Calculated properties

unsupported 6-cation-layer ZrO$_{2}$ (001) slab cleaved from the monoclinic P21/c phase, with 4 H2O taken up on each face per 27 Å² cell
functional: one-shot HSE06 on r2SCAN+rVV10 orbitals and geometries
remark: not checked against measurements; some molecules are loosely bound and turn easily; sensitive to the arrangement of H; the k-mesh can miss a band edge
electron affinity (from the bulk band edge, mean of both faces): 2.25 eV

unsupported (001) slab of rutile TiO$_{2}$ (space group P42/mnm) containing 10 cation layers, at +2% biaxial strain, bare
functional: r2SCAN+rVV10
remark: not checked against measurements; the k-mesh can miss a band edge
electron affinity (from the bulk band edge, face with the higher vacuum level): 3.70 eV
electron affinity (from the bulk band edge, face with the lower vacuum level): 3.66 eV

t-HfO$_{2}$ (101) slab in vacuum (P42/nmc, 5 cation layers), indexed on a 3.6 × 3.6 × 5.2 Å cell, with 2 × (O replaced by NH) on each face per 45 Å² cell
functional: one-shot HSE06 on r2SCAN+rVV10 orbitals and geometries
remark: not checked against measurements; it may have no barrier to the lower form; sensitive to the arrangement of H; only metastable; the k-mesh can miss a band edge
electron affinity (from the bulk band edge, mean of both faces): 1.06 eV

unsupported 10-cation-layer Hf$_{0.5}$Zr$_{0.5}$O$_{2}$ ($\bar{1}$11) slab cleaved from the monoclinic P21/c phase, Hf and Zr in alternate planes, bare
functional: one-shot HSE06 on r2SCAN+rVV10 orbitals and geometries
remark: not checked against measurements; the k-mesh can miss a band edge
electron affinity (from the bulk band edge, face with the higher vacuum level): 2.53 eV
electron affinity (from the bulk band edge, face with the lower vacuum level): 2.48 eV

freestanding 6-cation-layer (001) slab cleaved from bulk C2/m β-Ga$_{2}$O$_{3}$, indexed on a 12.2 × 3.0 × 5.8 Å cell, 2×1 cell, with 2 × (O replaced by 2 F) on each face per 37 Å² cell
functional: one-shot HSE06 on r2SCAN+rVV10 orbitals and geometries
remark: not checked against measurements; the k-mesh can miss a band edge
electron affinity (from the bulk band edge, mean of both faces): 6.99 eV